DFT results

Formula	Space group	System	Functional	Remark	Result
H interstitial in amorphous InGaZnO4	-	62 sampled sites that can trap electrons, Fermi level at the conduction band minimum	HSE06 (relaxed in HSE06)	a learned potential made the glass	percentage of sites whose stable charge state is +1 100 %
non-crystalline Ga2O3	-	Ga atom (with a share of the trapped electrons; neighbours O at 1.87, 1.96 and 2.02 Å; nearest metal Ga at 2.53 Å; 5.79 Å from the defect) at interstitial H (charge -1; as a hydroxyl; nearest metals Ga at 2.5 Å, Ga at 2.5 Å, Ga at 2.7 Å, Ga at 2.9 Å and Ga at 3.1 Å)	r2SCAN	not checked against measurements; a learned potential made the glass; metals trap two of the electrons; without the cell's charged background, about 0.2 eV higher per unit of positive charge; with the core hole its sign may differ	initial-state Ga 1s core-level binding energy shift relative to the Ga average in the defect-free film -0.12 eV; Ga 1s binding energy shift without final-state effects, relative to the same atom in the absence of the defect -0.27 eV
aluminium nitride (AlN)	-	Co at the Al position (Co_{Al}), charge +1, 5 unpaired electrons, no free-carrier scattering, 1e20 defects/cm³	PBEsol (partly with r2SCAN force constants) + T-matrix and Boltzmann transport	the same calculation in r2SCAN missed its lab check on dopants that give free carriers; the defect's scattering is probably a little low; leaves out scattering by the defect's spin or reorientation	mean phonon relaxation rate due to defect scattering at 2 THz 0.38 ns⁻¹; mean phonon relaxation rate due to defect scattering at 3 THz 2.3 ns⁻¹; mean phonon relaxation rate due to defect scattering at 4 THz 11 ns⁻¹; mean phonon relaxation rate due to defect scattering at 6 THz 140 ns⁻¹; mean phonon relaxation rate due to defect scattering at 8 THz 88 ns⁻¹; mean phonon relaxation rate due to defect scattering at 12 THz 100 ns⁻¹
alpha-Al2O3	R-3c	Ga on Al's site next to a vacancy of O, charge -1, spin 1/2, about C1 symmetry, nucleus: O with 4 Al at 1.83 to 2.00 Å, 2.9 Å from the atom with the most spin	r2SCAN on HSE06 geometries	-	eQV_zz/h at the ¹⁷O nucleus 2.15 MHz; Voronoi atomic spin population ρ 0.031 electrons
ZrN	Fm-3m	interstitial S, most stable site, S takes a site of N and pushes that atom out, S next to 6 Zr, host N displaced off the lattice sites, S taken from H2S with release of H2	RPBE on rescaled r2SCAN geometries	not checked against measurements; the lowest interstitial has a host atom off its site, which may take a high barrier to reach; in the undisturbed crystal it would dissolve less, bind to vacancies much more strongly and perhaps move faster; the small cell strains the interstitial, raising its energy	solution energy without ZPE correction 5.40 eV; dissolution energy with r2SCAN zero-point correction 5.34 eV
Si-O hydrolysis step in acidic wet etching of SiO2 (modeled by the Si(OH)3-OSi(OH)2F cluster) with aqueous H3O⁺	-	3 further explicit waters, etchant at 1 mol/L, associative path	LC-ωPBE-D3(BJ)/SMD//B3LYP-D4	this method missed its lab check; a structure keeps a stray imaginary mode; probably too high, as the hydronium must stay beside the bond	free energy of the third transition state (Si-O bond breaking with hydrogen transfer) with respect to the isolated reactants at 25 °C 89.9 kJ mol⁻¹
the reaction Ru(CH2CHCHCH2)(PhEt)* → Ru(cyclo[C(CHCH3)CHCHCHCHCH])(CH2CHCHCH2)* + H* on Ru(0001) precovered with 7.5 O per nm²	-	1.59 nm² cell, PhEt: ethylbenzene	rev-vdW-DF2	this method missed its lab check on clean surfaces' barriers	transition-state energy relative to the gas-phase reactant -2.10 eV; coverage-induced shift of the transition-state energy from its clean-surface value, both relative to the gas phase 0.83 eV
Zn2SnO4 (P4122), with 6.25% of Zn replaced by Al (1.5 × 10^21 cm^-3)	-	periodic array of neutral dopants, site beside 6 O, at the undoped r2SCAN lattice, site symmetry 2, no spin-orbit coupling	HSE06 on r2SCAN geometries	this method missed its lab check	theoretical change in the gap between the host-like VBM and CBM on doping -0.172 eV
the reaction Ir(C2H4)2(acac)* → Ir(CH3C(O)CC(CH3)O)(C2H4)2* + H* on Ir(211) precovered with 2.2 B per nm²	-	1.82 nm² cell, acac: acetylacetonate	harmonic transition-state theory on r2SCAN+rVV10//rev-vdW-DF2	the same calculation in rev-vdW-DF2 missed its lab check on clean surfaces' barriers; it may split as it lands; may be too fast, as any rise to the separated fragments isn't counted	log10 of the forward rate coefficient in s⁻¹ at 200 °C 8.8; log10 of the forward rate coefficient in s⁻¹ at 300 °C 9.5; log10 of the forward rate coefficient in s⁻¹ at 400 °C 10.0
tantalum(IV) carbide (TaC)	Fm-3m	isolated [111] nanowire with a diameter of 0.61 nm, made, 20 atoms per repeat, as Ta10C10	PBEsol on rescaled r2SCAN geometries	-	maximum magnetic moment per atomic site 0.21 μ_B; lowest signed atom-resolved magnetic moment (positive along the largest moment) 0.00 μ_B; sum of local magnetic moments per 20-atom cell 1.04 μ_B
supported Sb_6 cluster on SiC(0001) (4H polytype, one terminal H on every top Si site)	-	lowest form found, unreacted with the surface	PBEsol	the same calculation in r2SCAN+rVV10 missed its lab check; rests on an intact structure that is metastable against reacting with the surface	energy per atom to break the cluster up completely into isolated adatoms on the surface 2.55 eV; ΔE for detaching one adatom to infinite separation on the surface 3.16 eV
hydroxyl-covered monoclinic HfO2(001) with 7.6 bridged OH groups per nm²	-	band of the bend of OH bonded to two Hf (the 2nd highest in wavenumber of 3 such; one mode per cell) at the reacting site before the step O-H* + O-HfCl3* → (O)2HfCl2* + HCl (earlier: HfCl4 binds at O-H and loses Cl as HCl; one surface proton had also moved), 1.1 nm² cell	PBEsol	not checked against measurements	infrared band strength per cell for out-of-plane polarisation 0.8 km/mol
TiAl	P4/mmm	Ar trapped at a vacancy of Al, Ar next to 4 Ti and 4 Al	r2SCAN	run without spin, though r2SCAN would give the crystal moments	q_Bader(Ar) -0.38 e; Ar Bader volume 16.8 Å³
SiCl2SiCl3–Cl bond-breaking step Si2Cl6* → SiCl2SiCl3* + Cl* on Si-terminated t-MoSi2(112) with 2.4 (CH3)3CN nm⁻² preadsorbed	-	1.65 nm² cell	r2SCAN+rVV10//rev-vdW-DF2	the same calculation in rev-vdW-DF2 missed its lab check on clean surfaces' barriers; the barrier may be too low, as DFT didn't follow the whole path	activation energy from the adsorbed reactant 0.86 eV; transition-state energy relative to the gas-phase reactant 0.33 eV
the gas-phase abstraction Ru(MeCp)2 + CH3 → Ru(cyclo[C(CH2)CHCHCHCH])(MeCp) + CH4	-	-	ωB97X-D3(BJ)	-	C–H interatomic distance for the bond that reacts in the first reactant 1.10 Å; Mayer bond order in reactant 1 of the C–H bond involved in the reaction 0.96; first reactant's Hirshfeld charge on ruthenium 0.30 e; net atomic charge on the first reactant's reaction-site C from Hirshfeld population analysis -0.11 e
a-InZnO (In:Zn = 1:5)	-	O atom (neighbours Zn at 1.89 Å (which has 4 O), Zn at 1.96 Å (4 O), Zn at 2.00 Å (5 O), Zn at 2.18 Å (5 O)), defect-free, quenched sample 4	r2SCAN ΔSCF	not checked against measurements; a learned potential made the glass	ΔEB(O 1s) with respect to the pristine-film O average -0.20 eV